Simulation summary

Compound; Case; Functional; Remark; Result
the aqueous cleavage of the Si-N bond of Si(OSiH3)(NH2)2-NHSiH3 (a cluster model of silicon oxynitride) by HF2⁻ with NH4⁺; 3 further explicit waters, etchant at 1 mol/L, its parts already together, associative path; ωB97M-V/C-PCM//B3LYP-D4; this method missed its lab check; "relative free energy ΔG of the adduct INT3 at 25 °C with the separated reactants as reference -47.0 kJ mol⁻¹; relative Gibbs energy of TS4 (2 H transfers, 25 °C, separated reactants taken as zero) -0.4 kJ mol⁻¹; Gibbs free energy of the fourth intermediate (adduct) relative to the separated reactants at 25 °C -12.9 kJ mol⁻¹; G(TS5, Si–N cleavage) − G(separated reactants) at 25 °C -0.5 kJ mol⁻¹; Gibbs energy ΔG of the post-reactive complex relative to the reactants at infinite separation (25 °C) -89.9 kJ mol⁻¹"
H2F3⁻-induced splitting of the Si–N bond of the water-solvated silicon nitride cluster Si(NH2)F2-NHSiH3; 3 additional explicit water molecules, 1 M etchant, associative mechanism; ωB97M-V/C-PCM//B3LYP-D4; this method missed its lab check; "relative free energy ΔG of the adduct INT3 at 25 °C with the separated reactants as reference -30.1 kJ mol⁻¹; relative Gibbs energy of TS4 (3 H transfers, 25 °C, separated reactants taken as zero) -8.9 kJ mol⁻¹; Gibbs free energy of the fourth intermediate (adduct) relative to the separated reactants at 25 °C -56.4 kJ mol⁻¹; G(TS5, Si–N cleavage) − G(separated reactants) at 25 °C -38.5 kJ mol⁻¹; Gibbs energy ΔG of the post-reactive complex relative to the reactants at infinite separation (25 °C) -85.6 kJ mol⁻¹"
aqueous cleavage of the Si-O bond of Si(NH2)2(OH)-OSiH3 (a cluster model of silicon oxynitride) by HO2⁻ (keeping its O-O bond); 3 additional explicit water molecules, 1 M etchant, associative mechanism; r²SCAN-D4/SMD//B3LYP-D4; this method missed its lab check; "relative free energy ΔG of the adduct INT3 at 25 °C with the separated reactants as reference 3.5 kJ mol⁻¹; fourth transition-state free energy with respect to infinitely separated reactants (silicon–oxygen bond cleavage, 25 °C) 40.7 kJ mol⁻¹; Gibbs energy ΔG of the post-reactive complex relative to the reactants at infinite separation (25 °C) -1.2 kJ mol⁻¹"
HF2⁻-induced splitting of the Si–N bond of the water-solvated silicon nitride cluster Si(NHSiH3)F2-NHSiH3; 3 additional explicit water molecules, 1 M etchant, associative mechanism; PBE0-D3(BJ)/SMD//B3LYP-D4; this method missed its lab check; relative free energy ΔG of the adduct INT3 at 25 °C with the separated reactants as reference 6.5 kJ mol⁻¹
Hf(OSiH3)2(OH)-OSiH3 + HF2⁻ reaction in water (Hf–O bond breaking, Hf silicate cluster model); 3 added explicit waters, c(etchant) = 1 mol/L, via initial addition of the new group to the metal; PBE0-D3(BJ)/SMD//B3LYP-D4; "this method missed its lab check; includes the metal's uptake of water; the metal may hold too few waters; forms with a further bridge, which can be much lower, were left out"; "ΔG of INT3 vs. separated reactants (bond intact, new ligand other than H2O on the metal, 25 °C) -71.1 kJ mol⁻¹; fourth transition-state free energy with respect to infinitely separated reactants (hafnium–oxygen bond cleavage, 25 °C) -36.1 kJ mol⁻¹; Gibbs energy ΔG of the post-reactive complex relative to the reactants at infinite separation (25 °C) -76.7 kJ mol⁻¹"
the aqueous cleavage of the Si-O bond of Si(OSiH3)F2-OSiH3 (a cluster model of SiO2) by water; 4 further explicit waters, in pure water, associative path; PBE0-D3(BJ)/SMD//B3LYP-D4; this method missed its lab check; "relative free energy ΔG of the adduct INT3 at 25 °C with the separated reactants as reference 47.1 kJ mol⁻¹; fourth transition-state free energy with respect to infinitely separated reactants (silicon–oxygen bond cleavage, 25 °C) 49.6 kJ mol⁻¹; Gibbs energy ΔG of the post-reactive complex relative to the reactants at infinite separation (25 °C) 30.9 kJ mol⁻¹"
aqueous cleavage of the Ta-O bond of TaO(OH)2-OTaO(OH)2 (a cluster model of Ta2O5) by oxalic acid; 3 added explicit waters, c(etchant) = 1 mol/L, via initial addition of the new group to the metal; r²SCAN-D4/SMD//B3LYP-D4; "this method missed its lab check; includes the metal's uptake of water; the metal may hold too few waters; forms with a further bridge, which can be much lower, were left out"; "ΔG of INT3 vs. separated reactants (bond intact, new ligand other than H2O on the metal, 25 °C) -121.9 kJ mol⁻¹; fourth transition-state free energy with respect to infinitely separated reactants (tantalum–oxygen bond cleavage, 25 °C) -86.8 kJ mol⁻¹; Gibbs energy ΔG of the post-reactive complex relative to the reactants at infinite separation (25 °C) -114.5 kJ mol⁻¹"
the aqueous cleavage of the Ti-N bond of TiF3-NHTi(OH)3 (a cluster model of the oxidised surface of a nitride of Ti) by HO2⁻ (keeping its O-O bond); 3 further explicit waters, etchant at 1 mol/L, a path on which the metal first binds the new group; PBE0-D3(BJ)/SMD//B3LYP-D4; "this method missed its lab check; includes the metal's uptake of water; the metal may hold too few waters; forms with a further bridge, which can be much lower, were left out"; "ΔG of INT3 vs. separated reactants (bond intact, new ligand other than H2O on the metal, 25 °C) -157.2 kJ mol⁻¹; fourth transition-state free energy with respect to infinitely separated reactants (titanium–nitrogen bond cleavage, 25 °C) -126.5 kJ mol⁻¹; Gibbs energy ΔG of the post-reactive complex relative to the reactants at infinite separation (25 °C) -199.6 kJ mol⁻¹"
2HF-mediated cleavage of the Si–N bond in the SiO_xN_y cluster Si(OSiH3)(NH2)2–NHSiH3 in aqueous solution; 3 additional explicit water molecules, 1 M preassociated etchant, associative pathway; r²SCAN-D4/SMD//B3LYP-D4; this method missed its lab check; "relative free energy ΔG of the adduct INT3 at 25 °C with the separated reactants as reference -65.7 kJ mol⁻¹; relative Gibbs energy of TS4 (2 H transfers, 25 °C, separated reactants taken as zero) -56.8 kJ mol⁻¹; Gibbs free energy of the fourth intermediate (adduct) relative to the separated reactants at 25 °C -75.6 kJ mol⁻¹; TS5 Gibbs energy minus the sum of the isolated reactant Gibbs energies (2 H transfers, T = 25 °C) -63.0 kJ mol⁻¹; free-energy difference at 25 °C (fifth intermediate, an adduct, minus separated reactants) -88.8 kJ mol⁻¹; ΔG(TS6, Si–N cleavage) vs. separated reactants at 25 °C -74.4 kJ mol⁻¹"
aqueous reaction of water with the SiCN model cluster Si(NH2)3-N(CH3)SiH3 that breaks the Si–N bond; microsolvated by 3 additional waters, in pure water, associative channel; ωB97M-V/C-PCM//B3LYP-D4; this method missed its lab check; "relative free energy ΔG of the adduct INT3 at 25 °C with the separated reactants as reference 14.2 kJ mol⁻¹; Gibbs free energy of the fourth intermediate (adduct) relative to the separated reactants at 25 °C 47.4 kJ mol⁻¹; G(TS5, Si–N cleavage) − G(separated reactants) at 25 °C 43.8 kJ mol⁻¹"
aqueous SiF3-N(CH3)SiH3 + H3PO4 reaction (Si–N cleavage, SiCN cluster model); 3 additional explicit water molecules, 1 M etchant, associative mechanism; ωB97M-V/C-PCM//B3LYP-D4; this method missed its lab check; "relative free energy ΔG of the adduct INT3 at 25 °C with the separated reactants as reference -33.2 kJ mol⁻¹; Gibbs energy ΔG of the post-reactive complex relative to the reactants at infinite separation (25 °C) -60.7 kJ mol⁻¹"
the aqueous cleavage of the Si-N bond of SiF3-NHSiH3 (a cluster model of silicon nitride) by water; 2 further explicit waters, in pure water, associative path; LC-ωPBE-D3(BJ)/SMD//B3LYP-D4; this method missed its lab check; "relative free energy ΔG of the adduct INT3 at 25 °C with the separated reactants as reference 15.4 kJ mol⁻¹; G_rel of the 4th TS (H transfer, 25 °C, zero at separated reactants) 18.9 kJ mol⁻¹; Gibbs free energy of the fourth intermediate (adduct) relative to the separated reactants at 25 °C -19.3 kJ mol⁻¹; Gibbs energy ΔG of the post-reactive complex relative to the reactants at infinite separation (25 °C) -45.7 kJ mol⁻¹"
the aqueous cleavage of the Si-N bond of Si(NHSiH3)(NH2)2-NHSiH3 (a cluster model of silicon nitride) by water; 3 further explicit waters, in pure water, associative path; r²SCAN-D4/SMD//B3LYP-D4; this method missed its lab check; relative free energy ΔG of the adduct INT3 at 25 °C with the separated reactants as reference 29.9 kJ mol⁻¹
aqueous H2O2 etch step on an oxidized Ti nitride surface (cluster TiF3-NHTi(OH)3, Ti-N bond broken, O-O bond kept); 3 added explicit waters, c(etchant) = 1 mol/L, via initial addition of the new group to the metal; PBE0-D3(BJ)/SMD//B3LYP-D4; "this method missed its lab check; includes the metal's uptake of water; the metal may hold too few waters; forms with a further bridge, which can be much lower, were left out"; "ΔG of INT3 vs. separated reactants (bond intact, new ligand other than H2O on the metal, 25 °C) -89.4 kJ mol⁻¹; fourth transition-state free energy with respect to infinitely separated reactants (titanium–nitrogen bond cleavage, 25 °C) -64.9 kJ mol⁻¹; Gibbs energy ΔG of the post-reactive complex relative to the reactants at infinite separation (25 °C) -156.4 kJ mol⁻¹"